DFT results

With r²SCAN, we obtain for CuCd24Zn7O32 (Cm) an elastic shear modulus of 20 GPa and a Young's modulus E of 57 GPa.
Calculations on monoclinic Li3LaGa2 (C2/m) with r2SCAN+rVV10 yield an elastic shear modulus of 17 GPa and a Young's modulus E of 45 GPa.
With r²SCAN, we obtain for Sr5Bi3 (P63/mcm) an elastic shear modulus of 20 GPa and a Young's modulus E of 49 GPa.
With r²SCAN, we obtain for orthorhombic Pd2Cu (Immm) an elastic shear modulus of 50 GPa and a Young's modulus E of 137 GPa.
In the lab, Cu3AsSe4 (I-42m) shows a shear modulus of 25.2 GPa (298 K, ultrasound) and a Young's modulus of 70 GPa (298 K). With r2SCAN+rVV10, we obtain for famatinite-type Cu3AsSe4 an elastic shear modulus of 26 GPa and a Young's modulus E of 70 GPa.
Calculations on rhombohedral BiSc(BO3)2 (R-3) with r2SCAN+rVV10 yield an elastic shear modulus of 64 GPa and a Young's modulus E of 169 GPa.
With r²SCAN, we obtain for tetragonal Zn2GeS4 (I-4) an elastic shear modulus of 31 GPa and a Young's modulus E of 77 GPa.
With r²SCAN, we obtain for BaPtCuAl5 (Imm2) an elastic shear modulus of 56 GPa and a Young's modulus E of 136 GPa.
With r2SCAN+rVV10, we obtain for cubic U3NbC4 (Pm-3m) an elastic shear modulus of 81 GPa and a Young's modulus E of 217 GPa.
Calculations on cubic Y3MgO (Pm-3m) with r2SCAN+rVV10 yield an elastic shear modulus of 54 GPa and a Young's modulus E of 130 GPa.
Calculations on cubic Ca4Ru6O19 (I23) with r²SCAN yield an elastic shear modulus of 37 GPa and a Young's modulus E of 100 GPa.
With r²SCAN, we obtain for CeMg2Si2-type BaPd2As2 an elastic shear modulus of 29 GPa and a Young's modulus E of 76 GPa.
Calculations on ScZrMnCo3 (R3m) with r²SCAN yield an elastic shear modulus of 53 GPa and a Young's modulus E of 140 GPa.
With r2SCAN+rVV10, we obtain for Na2Pd3O4 (Immm) an elastic shear modulus of 38 GPa and a Young's modulus E of 104 GPa.
Calculations on Ni2B (I4/mcm) with r2SCAN+rVV10 yield an elastic shear modulus of 117 GPa and a Young's modulus E of 308 GPa.
Calculations on cubic Y3In (Pm-3m) with r²SCAN yield an elastic shear modulus of 31 GPa and a Young's modulus E of 76 GPa.